Computed values

ordered CaTe0.75S0.25 [No. 13] by r²SCAN+rVV10 => electron mass (at 3° from [101]) 0.37 m_e, electron mass (along b) 0.39 m_e, electron mass (at 3° from [10−1]) 0.41 m_e